Relaxed structures from a DFT study of C on Si's site near the interface of SiO2 on the polar faces of 4H-SiC

They can include metastable forms and reference structures, such as a clean host or a free molecule. Learned potentials proposed many of the starting structures, and made any amorphous part.

A periodic cell (C183H16O126Si239), relaxed in HSE06:
564
Lattice="10.6704 11.089 0 -11.524 11.089 0 -0.8096 0.6209 25.9901" pbc="T T T"
C 4.055 4.631 0.509
C 3.622 15.719 0.509
C 3.162 7.624 0.636
C 2.736 18.713 0.637
C 0.966 5.3 0.731
C -4.949 6.859 0.709
C 6.15 6.861 0.714
C -2.831 9.031 0.705
C 8.268 9.031 0.712
C -3.566 12.133 0.744
C 7.533 12.135 0.745
C -6.592 12.72 0.657
C 4.505 12.719 0.659
C 0.536 16.387 0.733
C 1.884 2.38 0.775
C -1.086 3.051 0.802
C -1.917 6.067 0.814
C 0.178 8.29 0.814
C -5.796 9.816 0.792
C 5.302 9.815 0.791
C -8.784 10.56 0.773
C 2.313 10.561 0.769
C -0.679 11.205 0.769
C 10.42 11.203 0.78
C 1.455 13.468 0.772
C -1.514 14.138 0.798
C -4.496 14.977 0.791
C 6.6 14.978 0.786
C -2.345 17.156 0.817
C -0.248 19.378 0.817
Si 2.749 5.85 1.179
Si -7.899 13.985 1.243
Si 3.196 13.983 1.242
Si 2.318 16.939 1.179
Si -6.227 8.085 1.34
Si 4.871 8.085 1.341
Si -4.068 10.325 1.282
Si 7.03 10.326 1.283
Si -5.793 16.216 1.302
Si 5.301 16.215 1.297
Si 0.604 3.579 1.397
Si -2.365 4.319 1.398
Si -0.23 6.584 1.444
Si -3.25 7.321 1.353
Si 1.89 8.818 1.353
Si -1.122 9.501 1.381
Si -7.067 11.042 1.373
Si 4.03 11.042 1.371
Si 1.026 11.75 1.39
Si -10.068 11.75 1.395
Si -4.932 13.263 1.363
Si 6.166 13.264 1.362
Si 0.175 14.666 1.397
Si -2.791 15.407 1.401
Si -0.658 17.672 1.448
Si -3.676 18.41 1.359
Si 1.464 19.907 1.356
Si -1.547 20.589 1.388
Si -1.896 12.454 1.508
Si 9.203 12.454 1.511
C 2.75 5.841 3.131
C 2.32 16.931 3.131
C -3.225 7.319 3.236
C -6.223 8.072 3.223
C 4.875 8.071 3.224
C 1.903 8.805 3.239
C -4.066 10.312 3.199
C 7.032 10.312 3.2
C 4.032 11.035 3.249
C -4.932 13.239 3.248
C 6.165 13.24 3.245
C -7.904 13.986 3.171
C 3.191 13.986 3.168
C -5.799 16.199 3.203
C 5.296 16.199 3.198
C -3.651 18.407 3.241
C 1.476 19.894 3.242
C 0.618 3.608 3.273
C -2.364 4.357 3.269
C -0.223 6.571 3.296
C -1.101 9.522 3.263
C -7.064 11.036 3.251
C -10.057 11.756 3.272
C 1.038 11.756 3.268
C -1.925 12.476 3.342
C 9.174 12.477 3.343
C 0.189 14.696 3.273
C -2.791 15.444 3.272
C -0.651 17.659 3.3
C -1.527 20.61 3.268
Si 2.341 4.125 3.828
Si 4.447 6.34 3.83
Si -4.508 8.572 3.839
Si 6.589 8.571 3.841
Si 4.879 14.475 3.847
Si 1.912 15.214 3.826
Si 4.018 17.43 3.827
Si 0.21 1.895 3.929
Si -0.654 4.844 3.897
Si -3.663 5.595 3.855
Si 1.497 7.071 3.855
Si -1.518 7.804 3.89
Si -7.493 9.307 3.872
Si 3.604 9.306 3.871
Si 0.615 10.025 3.885
Si -2.374 10.75 3.905
Si 8.723 10.75 3.906
Si -5.355 11.518 3.87
Si 5.742 11.517 3.867
Si -8.34 12.268 3.865
Si 2.755 12.267 3.861
Si -0.219 12.983 3.929
Si -3.228 13.721 3.899
Si 7.869 13.722 3.895
Si -6.216 14.476 3.852
Si -1.082 15.932 3.9
Si -4.089 16.683 3.861
Si 1.068 18.16 3.858
Si -1.945 18.892 3.895
Si 0.19 21.115 3.888
C 2.346 4.125 5.739
C -3.657 5.596 5.745
C 4.455 6.342 5.733
C 1.496 7.072 5.749
C -4.508 8.567 5.738
C 6.589 8.565 5.739
C 4.884 14.47 5.745
C 1.915 15.214 5.737
C 4.025 17.433 5.73
C 0.202 1.897 5.801
C -0.654 4.849 5.773
C -1.513 7.807 5.771
C -7.49 9.306 5.766
C 3.608 9.303 5.764
C 0.621 10.028 5.777
C -2.374 10.754 5.785
C 8.723 10.754 5.784
C -5.354 11.506 5.762
C 5.742 11.505 5.757
C -8.339 12.263 5.767
C 2.756 12.261 5.762
C -0.228 12.985 5.801
C -3.229 13.72 5.779
C 7.869 13.721 5.773
C -6.21 14.47 5.752
C -1.083 15.937 5.778
C -4.083 16.684 5.752
C 1.066 18.163 5.752
C -1.94 18.896 5.776
C 0.195 21.119 5.781
Si 0.643 3.629 6.383
Si -2.37 4.361 6.371
Si 2.765 5.843 6.387
Si -0.214 6.578 6.37
Si -3.233 7.328 6.361
Si -6.212 8.068 6.373
Si 4.886 8.066 6.375
Si 1.909 8.797 6.391
Si -1.086 9.531 6.401
Si -4.082 10.278 6.402
Si 7.015 10.277 6.398
Si -7.059 11.027 6.398
Si 4.037 11.025 6.392
Si -10.04 11.757 6.409
Si 1.055 11.756 6.406
Si -1.946 12.483 6.393
Si 9.152 12.484 6.387
Si -4.939 13.226 6.388
Si 6.158 13.226 6.377
Si -7.908 13.982 6.395
Si 3.185 13.981 6.388
Si 0.213 14.717 6.385
Si -2.798 15.449 6.381
Si -5.793 16.199 6.369
Si 5.302 16.2 6.359
Si 2.336 16.932 6.384
Si -0.643 17.667 6.375
Si -3.66 18.416 6.367
Si 1.481 19.888 6.394
Si -1.513 20.62 6.402
C -2.363 4.358 8.246
C -0.206 6.583 8.244
C -3.232 7.334 8.235
C 5.301 16.202 8.24
C -0.637 17.672 8.25
C -3.66 18.422 8.242
C 0.651 3.63 8.259
C 2.765 5.843 8.283
C -6.208 8.066 8.268
C 4.89 8.064 8.269
C -9.186 8.8 8.284
C 1.911 8.798 8.28
C -1.083 9.536 8.283
C -4.081 10.282 8.294
C 7.016 10.28 8.288
C -7.058 11.024 8.296
C 4.037 11.021 8.287
C -10.039 11.761 8.299
C 1.054 11.76 8.294
C -1.947 12.48 8.264
C 9.153 12.481 8.256
C -4.941 13.216 8.272
C 6.156 13.216 8.257
C -7.904 13.976 8.295
C 3.188 13.975 8.285
C 0.219 14.717 8.261
C -2.793 15.446 8.26
C -5.793 16.201 8.253
C 2.335 16.931 8.28
C -1.509 20.625 8.284
Si -1.052 3.107 8.844
Si -1.929 6.115 8.817
Si 6.567 14.947 8.831
Si -2.359 17.203 8.831
Si 1.06 5.348 8.911
Si -4.93 6.831 8.885
Si -7.906 7.566 8.917
Si 3.193 7.567 8.92
Si 0.202 8.302 8.9
Si -2.797 9.047 8.902
Si -5.786 9.786 8.929
Si 5.311 9.784 8.924
Si -8.759 10.524 8.924
Si 2.334 10.524 8.916
Si -11.757 11.268 8.907
Si -0.662 11.268 8.912
Si -3.648 12.009 8.928
Si 7.45 12.008 8.913
Si 4.458 12.741 8.939
Si -9.607 13.493 8.931
Si 1.486 13.491 8.926
Si -1.482 14.195 8.856
Si -4.531 14.945 8.853
Si -7.484 15.7 8.927
Si 3.609 15.697 8.917
Si 0.629 16.435 8.912
Si -5.356 17.92 8.897
Si -0.225 19.391 8.903
Si -3.224 20.136 8.905
Si -6.636 12.742 8.957
C -1.036 3.094 10.701
C -1.925 6.119 10.661
C -1.469 14.182 10.716
C -4.54 14.931 10.708
C 6.561 14.937 10.679
C -2.358 17.207 10.678
C 1.063 5.344 10.819
C -4.926 6.829 10.778
C -7.9 7.567 10.82
C 3.199 7.57 10.825
C 0.199 8.296 10.789
C -2.796 9.045 10.794
C -5.784 9.785 10.836
C 5.313 9.784 10.827
C -8.759 10.526 10.816
C 2.331 10.526 10.802
C -11.758 11.277 10.795
C -0.666 11.276 10.801
C -3.644 12.013 10.843
C 7.456 12.014 10.819
C -9.603 13.504 10.835
C 1.485 13.499 10.829
C -7.476 15.703 10.833
C 3.616 15.697 10.821
C 0.63 16.431 10.819
C -5.352 17.919 10.793
C -0.226 19.385 10.791
C -3.222 20.136 10.797
C -6.637 12.74 10.894
C 4.457 12.74 10.865
Si -2.358 4.354 11.082
Si -2.788 15.441 11.107
Si -1.505 1.429 11.444
Si -5.321 5.092 11.384
Si -0.249 6.56 11.389
Si -3.205 7.294 11.371
Si -9.194 8.798 11.421
Si 1.901 8.802 11.419
Si -1.079 9.544 11.393
Si -4.07 10.277 11.442
Si 7.024 10.282 11.435
Si -10.046 11.77 11.407
Si 1.048 11.766 11.41
Si 6.183 13.255 11.444
Si -5.747 16.184 11.41
Si -0.679 17.65 11.396
Si -3.636 18.39 11.392
Si -1.502 20.635 11.392
Si 0.611 3.624 11.453
Si 2.774 5.848 11.462
Si -6.192 8.056 11.46
Si 4.907 8.061 11.471
Si -7.066 10.999 11.505
Si 4.024 11 11.479
Si -1.933 12.516 11.466
Si -4.915 13.25 11.491
Si -7.911 14.001 11.518
Si 3.177 13.989 11.5
Si 0.181 14.711 11.459
Si 2.342 16.931 11.452
C -2.351 4.336 12.803
C -2.784 15.419 12.83
C -5.274 5.079 13.263
C -0.273 6.527 13.286
C -3.18 7.256 13.256
C -9.213 8.794 13.295
C 1.881 8.8 13.291
C -1.076 9.556 13.263
C -4.067 10.266 13.331
C 7.026 10.285 13.321
C -10.04 11.775 13.259
C 1.051 11.769 13.263
C -5.694 16.174 13.294
C -0.706 17.622 13.293
C -3.613 18.363 13.284
C -1.495 20.654 13.259
C -1.511 1.457 13.41
C 0.569 3.628 13.401
C 2.797 5.866 13.368
C -6.17 8.047 13.397
C 4.927 8.058 13.413
C 4.02 10.983 13.4
C -1.938 12.539 13.44
C 6.198 13.269 13.373
C 0.141 14.716 13.405
C 2.363 16.946 13.354
C -7.071 10.979 13.456
C -4.899 13.253 13.459
C -7.924 14.031 13.481
C 3.159 14.008 13.462
Si -0.898 4.791 13.834
Si -3.452 5.431 13.778
Si -1.489 7.806 13.827
Si -1.322 15.883 13.847
Si -3.872 16.531 13.806
Si -1.917 18.909 13.839
Si -2.736 2.881 13.861
Si -6.537 6.292 13.92
Si 1.427 7.076 13.893
Si -4.417 8.498 13.93
Si -10.466 10.056 13.881
Si 0.621 10.051 13.886
Si -2.358 10.77 13.934
Si 8.737 10.784 13.911
Si -3.152 13.972 13.917
Si 0.998 18.156 13.892
Si 0.221 1.878 13.982
Si 2.246 4.206 14.044
Si 4.57 6.304 13.954
Si 6.674 8.533 13.958
Si -7.539 9.194 14.041
Si 3.559 9.22 14.029
Si -5.337 11.485 14.003
Si 5.744 11.523 13.954
Si 2.73 12.234 13.971
Si -8.366 12.264 13.968
Si -0.201 12.966 14.002
Si -6.158 14.523 14.028
Si 4.925 14.503 13.956
Si 1.823 15.283 14.034
C -2.372 4.406 15.119
C -2.78 15.512 15.145
H 1.256 7.154 15.338
H 0.838 18.225 15.339
O -6.295 6.161 15.549
O -1.533 7.925 15.458
O -10.388 10.236 15.522
O 0.653 10.224 15.529
O 8.749 10.534 15.54
O -1.968 19.049 15.467
O 0.385 1.656 15.643
O 1.953 4.512 15.649
O 4.813 6.188 15.588
O -4.073 8.484 15.551
O 7.01 8.579 15.587
O 3.319 8.946 15.643
O -2.364 10.489 15.573
O 5.626 11.547 15.569
O 2.51 12.11 15.6
O -8.613 12.226 15.584
O -0.01 12.761 15.645
O 5.087 14.719 15.587
O 1.576 15.575 15.647
O -7.739 8.877 15.655
O -5.263 11.398 15.673
O -5.963 14.789 15.655
Si -2.6 8.961 16.11
Si -3.016 20.116 16.107
H -2.389 4.444 16.204
Si -10.003 11.67 16.212
Si 1.065 11.655 16.217
H -2.775 15.54 16.23
Si 4.759 16 16.518
Si -6.349 16.05 16.608
C -5.75 10.902 16.792
H -3.048 11.992 16.92
H -0.714 1.711 17.081
Si 2.366 5.151 17.085
O 2.432 6.768 17.095
Si -8.059 8.247 17.132
Si 3.074 8.262 17.104
Si 5.776 11.868 17.127
O -3.284 12.91 17.071
Si 1.969 16.223 17.084
O 1.998 17.835 17.092
O -6.843 11.109 17.238
O 7.017 12.876 17.306
O -4.862 10.137 17.435
O -7.691 15.663 17.399
O 3.451 15.668 17.403
O -4.824 5.268 17.654
O -2.318 8.906 17.677
O 4.45 12.59 17.723
O -2.741 20.081 17.671
O 4.537 8.219 17.777
O -9.886 11.537 17.809
O 1.155 11.506 17.825
O -1.092 1.493 17.942
O -6.643 8.173 17.913
O 6.047 10.447 17.858
O -5.406 16.477 17.855
O -9.094 9.097 18.03
O 2.083 9.125 18.051
O 1.48 4.59 18.315
O -5.552 13.541 18.326
O 1.067 15.676 18.304
Si 8.18 13.222 18.369
Si -3.916 13.445 18.45
O -2.361 3.753 18.464
Si -5.478 9.052 18.564
Si 5.572 9.108 18.625
O -2.621 17.578 18.623
O -2.128 6.443 18.681
O -3.237 14.905 18.664
Si -2.689 7.943 18.914
Si 1.461 10.331 18.93
Si -9.576 10.368 18.91
Si -3.11 19.105 18.895
O -4.306 8.041 19.004
O 6.807 8.153 19.026
Si 4.107 13.321 19.13
O -8.359 13.809 19.188
Si -5.194 5.033 19.254
O 2.541 13.686 19.255
Si -6.743 13.75 19.441
O 5.029 14.587 19.429
Si -2.362 5.03 19.453
Si -2.968 16.257 19.512
Si -5.757 16.547 19.49
Si 1.961 3.721 19.615
O 0.053 10.007 19.647
Si 1.427 14.785 19.618
H -6.211 5.957 19.747
O -3.526 12.465 19.688
O -0.272 21.18 19.721
H 4.833 6.528 19.811
O -5.953 9.909 19.816
O 7.738 12.551 19.774
O 4.841 9.567 19.976
O -8.451 10.706 20.045
O -3.83 5.187 20.117
O 0.051 14.081 20.104
O -6.372 15.17 20.091
O 0.648 2.946 20.179
O -2.046 8.545 20.249
O 2.491 10.674 20.155
O -2.382 19.658 20.209
O 4.519 12.259 20.263
O -4.336 16.677 20.27
O -6.558 12.488 20.414
O -1.238 4.789 20.578
Si -6.937 10.932 20.578
O -1.783 15.951 20.555
Si 4.044 10.778 20.659
O 2.439 4.704 20.841
Si -1.034 9.675 20.794
Si -1.39 20.778 20.809
O 1.967 15.71 20.861
Si -0.435 3.546 21.245
O -1.918 10.969 21.2
Si -2.935 12.235 21.176
Si -1.007 14.679 21.19
O 9.225 10.938 21.292
Si 8.26 12.239 21.265
O -2.071 13.545 21.592
O -1.486 2.417 21.695
O 1.046 6.711 21.764
O 0.614 17.76 21.765
O -0.278 9.024 22.072
O -6.55 10.683 22.136
O -0.656 20.094 22.082
Si 1.665 5.259 22.154
O 4.524 10.697 22.205
O -4.189 12.031 22.194
O 6.937 12.039 22.204
Si 1.179 16.29 22.159
O -0.087 15.274 22.411
O 0.447 4.201 22.456
Si 0.182 7.644 22.762
Si -0.228 18.71 22.767
Si -5.485 11.517 23.043
Si 5.633 11.536 23.055
O -1.129 6.787 23.22
O -1.552 17.874 23.227
O 2.543 5.499 23.495
O 2.054 16.507 23.507
O -6.326 12.627 23.834
O 4.801 12.657 23.839
O 1.135 7.934 24.044
O 0.731 18.99 24.047
O -2.268 4.461 24.128
O -2.705 15.551 24.127
O -7.398 14.785 24.24
O 3.713 14.787 24.25
O -1.35 2.032 24.332
O -6.066 6.005 24.307
O -7.165 8.21 24.285
O -4.427 8.237 24.303
O 3.926 8.184 24.286
O -8.732 10.121 24.347
O 2.376 10.121 24.35
O -4.942 10.634 24.269
O 6.168 10.652 24.285
O -0.005 11.261 24.347
O -1.785 13.121 24.31
O -6.45 17.084 24.325
O -4.856 19.337 24.305
O -2.394 10.378 24.35
O -11.106 11.255 24.353
O -8.909 12.679 24.39
O 2.203 12.674 24.382
O -2.815 21.466 24.361
Si -1.507 5.875 24.491
Si -1.941 16.963 24.494
Si -7.845 16.26 24.608
Si 3.225 16.25 24.607
Si -5.794 7.516 24.832
Si 5.31 7.516 24.838
Si -8.663 8.569 24.778
Si 2.432 8.566 24.776
Si -3.791 9.672 24.839
Si 7.309 9.676 24.848
Si -7.449 13.288 24.761
Si 3.66 13.289 24.763
Si -9.607 11.328 24.922
Si 1.495 11.328 24.918
Si -1.475 11.635 24.894
Si 9.625 11.632 24.908
Si -2.304 3.122 25.069
Si -2.735 14.208 25.062
O -0.099 5.666 25.31
O -0.535 16.749 25.314
O -2.54 6.765 25.373
O -4.083 13.227 25.357
O 7.018 13.232 25.36
O -2.974 17.854 25.376
H 0.992 3.009 25.671
H -0.649 8.865 25.71
H -6.634 10.45 25.689
H 4.464 10.448 25.689
H 0.563 14.099 25.669
H -5.275 15.585 25.687
H 5.819 15.584 25.682
H -1.077 19.953 25.713
